{"compound": "O vacancy near the interface of the (001) face of monoclinic ZrO2 on amorphous SiO2", "system": "distance from interface 1 into m-ZrO2: 5.9 Å, site bonded to 3 zirconium atoms", "method": "HSE06 hybrid DFT", "remark": "one site in one model; this method missed its lab check", "height of the +2/+1 charge-state transition level above the valence band maximum of monoclinic ZrO2 [eV]": 3.57, "thermodynamic transition level (+2/+1) below the monoclinic ZrO2 CBM [eV]": 1.64, "(+2/+1) charge transition level above the VBM of amorphous SiO2 [eV]": 4.13, "energy from the +2/+1 transition level up to the amorphous SiO2 CBM [eV]": 3.34, "height of the +1/0 charge-state transition level above the valence band maximum of monoclinic ZrO2 [eV]": 4.06, "thermodynamic transition level (+1/0) below the monoclinic ZrO2 CBM [eV]": 1.15}